Calculated properties

| compound | case | theory | remark | Hf 4f7/2 binding energy (referenced to the vacuum level of the adsorbate-free surface, calibrated to one measured line) [eV] |
|---|---|---|---|---|
| hydroxyl-covered monoclinic HfO$_{2}$($\bar{1}$11) with OH densities of 2.3 nm⁻² (terminal) and 2.3 nm⁻² (bridging) | surface Hf atom (bonded to 6 O, and to Cl of the adsorbate; 1.6 Å below the adsorbate-free surface's top heavy atom; one of 2 alike) beside intact adsorbed HfCl4, adsorbate coverage of 0.76 per nm² | r²SCAN ΔSCF on r²SCAN+rVV10 geometries | its lab check passed, but had no case like this; partly dissociated, with a bond stretched by over 18%; its calibration, in a metal, may not carry over; at best metastable, as a reacted form is lower; a bond of the surface opens; less sure for a transition metal in a compound | 21.51 |